{"compound": "Ir", "space_group": "Fm3̄m", "system": "Ag impurity", "method": "RPBE on r2SCAN geometries", "remark": "the same calculation in r2SCAN missed its lab check on differences between solutes", "equilibrium vacancy-mechanism diffusion activation energy Q, measured from its lowest-energy site [eV]": 3.68}
{"compound": "Re", "space_group": "P63/mmc", "system": "dissolved Si", "method": "optB86b-vdW on r2SCAN geometries", "remark": "the same calculation in r2SCAN missed its lab check on differences between solutes", "equilibrium vacancy-mechanism diffusion activation energy Q, measured from its lowest-energy site [eV]": 4.53}
{"compound": "Rh", "space_group": "Fm3̄m", "system": "Cu impurity", "method": "optB86b-vdW on r2SCAN geometries", "remark": "the same calculation in r2SCAN missed its lab check on differences between solutes", "equilibrium vacancy-mechanism diffusion activation energy Q, measured from its lowest-energy site [eV]": 3.67}
{"compound": "Ru", "space_group": "P6₃/mmc", "system": "Cu impurity", "method": "RPBE on r2SCAN geometries", "remark": "the same calculation in r2SCAN missed its lab check on differences between solutes", "equilibrium vacancy-mechanism diffusion activation energy Q, measured from its lowest-energy site [eV]": 4.37}
{"compound": "W", "space_group": "Im-3m", "system": "dissolved Ti", "method": "optB86b-vdW on r2SCAN geometries", "remark": "the same calculation in r2SCAN missed its lab check on differences between solutes", "equilibrium vacancy-mechanism diffusion activation energy Q, measured from its lowest-energy site [eV]": 5.17}
{"compound": "Nb", "space_group": "Im3̄m", "system": "Mo impurity", "method": "optB86b-vdW on r2SCAN geometries", "remark": "the same calculation in r2SCAN missed its lab check on differences between solutes", "equilibrium vacancy-mechanism diffusion activation energy Q, measured from its lowest-energy site [eV]": 3.92}
{"compound": "Zr", "space_group": "P63/mmc", "system": "dissolved Co", "method": "PBEsol on r2SCAN geometries", "remark": "the same calculation in r2SCAN missed its lab check on differences between solutes; this route is in doubt", "equilibrium vacancy-mechanism diffusion activation energy Q, measured from its lowest-energy site [eV]": 3.12}
{"compound": "Mo", "space_group": "Im-3m", "system": "dissolved Li", "method": "r2SCAN meta-GGA", "remark": "this method missed its lab check on differences between solutes", "equilibrium vacancy-mechanism diffusion activation energy Q, measured from its lowest-energy site [eV]": 4.42}